{"compound": "one extra H2O molecule (intact or dissociated into two OH groups) in low-density a-InGaZnO4 (5.24 g/cm³)", "system": "at a site beside a void where it rests at charge 0 as two hydroxyls, with O bonded to In at 2.06 Å, In at 2.09 Å, and O bonded to Zn at 2.02 Å, In at 2.33 Å, In at 2.38 Å", "method": "HISS", "remark": "a learned potential made the glass; not checked against measurements, and a related check on crystals missed; one site in one model", "energy as two hydroxyls less that as the whole molecule [eV]": -0.58}